Calculated properties

We ran N12 on a (010)-oriented film of RbCo3O6 (about 13 Å thick (on the ordered crystal's own axes), with Ir for the outermost Co) and found that its calculated VBM–CBM gap is 0.00 eV.